DFT results

Ni8CuAu2 [C2/m] was studied in DFT-PBEsol, where its mean distance from Cu to its 12 nearest neighbours equals 2.583 Å and its mean distance from Au to its 12 nearest neighbours equals 2.576 Å.

SrLa$_{2}$ [P-3m1] was studied in mBEEF (remark: doubtful: it includes the strain energy of another functional's geometry), where its energy of formation equals 0.1 eV per atom.

BeZn$_{2}$Se$_{2}$Te [P3m1] was studied in HSE12s, where its calculated smallest direct gap equals 2.455 eV.

Within DFT-HSE06, GeSi5 [Pmm2] is found to have a calculated widest gap near the Fermi level of 1.050 eV and a calculated gap between filled and empty levels of 1.050 eV.

Within r2SCAN+D3(BJ)-ATM, the (010) surface plane of CdSnAsSb [Cc] (film thickness 17.9 Å) is found to have an electron affinity of 4.3 eV.

Within PET-MAD-S 1.6 (machine-learned potential), a substitutional antimony impurity at the silicon site (Sb$_{Si}$) in Hf$_{5}$Si$_{3}$ [P6$_{3}$/mcm] (1 out of 12) is found to have a substitution energy of 0.8 eV.

Within DFT-HSE06, a substitutional niobium impurity at the cobalt site (Nb$_{Co}$) in VCo$_{3}$ [Pm-3m] (1 out of 24) is found to have a density of states within about 0.4 eV of the Fermi level of 0.355 states/eV per atom.

P substituting for N (site 2 of 5) in AlN [R3m] (1 in 35) was studied in DFT-PBEsol, where its substitution energy equals 4.2 eV.

Within DFT-r2SCAN, the (010) surface plane of Ba$_{2}$SnBi$_{2}$ [Immm] (film thickness 11.1 Å) is found to have a work function of 3.6 eV.

Ti$_{7}$PtAg$_{4}$ [C2/m] was studied in PBEsol+DMFT, where its largest lasting moment of a d shell in the paramagnet equals 0.653 μB, its largest instantaneous moment of a d shell equals 1.747 μB and its mass enhancement of the quasiparticles equals 1.530.

Within EV93, the (101) surface plane of AuGaSe$_{2}$ [P4$_{2}$/m] (film thickness 13.2 Å) is found to have a calculated smallest direct gap of 2.271 eV.

A substitutional sulfur impurity at the tellurium site (S$_{Te}$) in Cu$_{2}$Te [C2/m] (1 out of 8) was studied in GAM, where its density of states within about 0.4 eV of the Fermi level equals 0.213 states/eV per atom.

Within DFT (LDA), neutral antisite sulfur on the silver sublattice (S$_{Ag}$) in CsMgAgS$_{2}$ [Cmme] (30-atom host supercell) is found to have a net spin moment of the cell of 0.999 μB and a largest spin moment on one atom of 0.249 μB.

Within PET-OMat-S (machine-learned potential), WRu$_{2}$Al [P4/mmm] is found to have a bulk modulus of 250 GPa.

The (100) surface plane of LaIrSbO [P4/nmm] (film thickness 8.4 Å) was studied in SevenNet-0 (machine-learned potential), where its surface energy equals 1.0 J/m².

A neutral ruthenium vacancy (V$_{Ru}$) in NbRuGe [P-6m2] (36-atom cell, μ$_{i}$ = μ$_{i}$(pure element)) was studied in r2SCAN+D3(BJ)-ATM (remark: doubtful), where its defect formation energy equals 2.4 eV.

Within rev-vdW-DF2, the (100) surface plane of ordered AlP$_{0.8}$Sb$_{0.2}$ [I-4] (film thickness 4.4 Å) is found to have an ionization potential of 5.2 eV.

Within N12, the (10-10) surface plane of MgAu$_{2}$AgAl$_{2}$ [P-3m1] (film thickness 11.6 Å) (remark: doubtful) is found to have a density of states within about 0.2 eV of the Fermi level of 0.302 states/eV per atom.

Within v2-sregTM, the (101) surface plane of Nb$_{2}$Cu [I4/mcm] (film thickness 9.5 Å) is found to have a work function of 4.2 eV.

Within SCAN+rVV10, a substitutional selenium impurity at the antimony site (Se$_{Sb}$) (next to 3 Cd and 1 Sb) in Cd$_{3}$Tl$_{2}$Sb$_{3}$ [P-1] (1 out of 12) (remark: doubtful: it includes the strain energy of another functional's geometry) is found to have a substitution energy of -0.3 eV.

Pd$_{3}$AgZn [C2/m] was studied in DFT-PBEsol, where its density of states within about 0.2 eV of the Fermi level equals 0.415 states/eV per atom, its shear modulus (Hill average) equals 47.76 GPa, its Young's modulus (Hill average) equals 130.8 GPa, its Poisson's ratio (Hill average) equals 0.369, its longitudinal speed of sound in a polycrystal equals 4.543 km/s and its transverse speed of sound in a polycrystal equals 2.067 km/s.

A neutral Te interstitial in HgZn4S3Te2 [Cm] (30-atom cell, from the pure elements) was studied in AM05 (remark: doubtful: it includes the strain energy of another functional's geometry), where its defect formation energy equals 2.4 eV.

Within BLYP, a substitutional lead impurity at the germanium site (Pb$_{Ge}$) in CaPtGeSi$_{2}$ [I4mm] (1 out of 9) is found to have a density of states within about 0.4 eV of the Fermi level of 0.297 states/eV per atom.

A neutral K vacancy in K2Te5 [C2/m] (28-atom cell) was studied in DFT-r2SCAN, where its calculated widest gap near the Fermi level equals 0.505 eV and its calculated gap between filled and empty levels equals 0.000 eV.